{"formula": "In3S4", "sg": "P3m1", "xc": "PBEsol", "K0 [GPa]": 56}
{"formula": "rhombohedral Ca3As2O6", "sg": "R-3, #148", "xc": "r²SCAN", "cell volume per atom [Å³ per atom]": 14.0}
{"formula": "monoclinic BaSrBiInO6", "sg": "P21, #4", "case": "wavelength: 580, thickness: 500, diameter: 5, bias: 0, gap: HSE06, bands: semilocal, shift: -0.62", "xc": "a photodiode's simulation (drift-diffusion from r2SCAN and HSE06, with an input set by hand)", "remark": "with an input set by hand", "photodetector bandwidth [GHz]": 6.19, "quantum efficiency at a wavelength of 580 nm [%]": 100, "product of 3 dB bandwidth and QE [GHz]": 6.18, "saturation current density J_sat [A/cm²]": 933.2}
{"formula": "cubic HfZrFe4", "sg": "F-43m, #216", "xc": "r²SCAN", "density [g/cm^3]": 9.32, "signed distance to the hull of all other phases (positive above) [meV atom⁻¹]": 3, "cohesion energy [eV/atom]": 5.36, "total DOS at the Fermi energy [per eV per atom]": 0.55}